Task: estimate the GGA-PBE result for iron(III) oxide (Fe₂O₃) (R-3c) (uniaxial strain ε = -1% along [11-20]).
Answer: mean transverse strain ε_trans 0.445 %

Task: estimate the GGA-PBE result for SnGe2Si2 (R3m) (remark: doubtful).
Answer: C44 38.77 GPa, Poisson's ratio ν_H in the Hill approximation 0.232, theoretical Vickers hardness (H_v, empirical model) 5.980 GPa, longitudinal sound velocity v_l (polycrystalline) 5.139 km s⁻¹, shear sound speed (polycrystalline) 3.036 km s⁻¹ and Θ_D (elastic) 343.6 K

Task: estimate the GW (G0W0@PBE) result for InAl₃P₄ (P-43m) ((001)-plane biaxial strain: +1%, cell clamped out of plane).
Answer: calculated E_gap 2.25 eV

Q: What does r2SCAN meta-GGA give for Co₃Ti₃GeSi₂ (P-62m)?
A: The D(E) averaged from about 0.2 eV below to about 0.2 eV above E_F is 0.595 states/eV per atom, the spin polarization around the Fermi energy is 7.74 % and the largest local spin magnetic moment μ_spin is 0.543 Bohr magnetons.

Q: What does r2SCAN meta-GGA give for CoTl₃F₆ (I4/mmm)?
A: The magnetic moment is 0.00 μB per atom.

Task: estimate the GGA-PBEsol result for PdCoOS (R3m) (+2.4% uniaxial strain along [0001]).
Answer: mean transverse strain ε_trans -0.916 %

Q: What does GGA-PBEsol give for CuBa₂Se₃ (P-6)?
A: The heat of formation is -1.01 eV per atom.

Task: estimate the GGA-PBE result for PbGeTi₂O₆ (I4mm) (-3% (001) biaxial strain).
Answer: m_h* (harmonic average over directions) 0.874 m0, E(ε) − E(0) 14.56 meV/atom and mean biaxial stress (tension positive) -5.624 GPa

Q: What does DFT-LDA give for MoW₃S₃Se₅ (Cm) (-1.6% (100) biaxial strain)?
A: The calculated E_gap is 0.74 eV.

Q: What does PBE+D3(BJ) give for HgCaMg₂O₄ (R3m) (at p = 15 GPa)?
A: The calculated E_gap is 1.56 eV.

Q: What does EAM (force field) give for Cu3Au-type Cu₃Pt?
A: The incompressibility is 163 GPa.

Task: estimate the GGA-PBE result for beta-silicon nitride (uniaxial strain ε = -1% along [1-100]).
Answer: E(ε) − E(0) 1.046 meV/atom and applied uniaxial stress (σ > 0 for tension) -3.132 GPa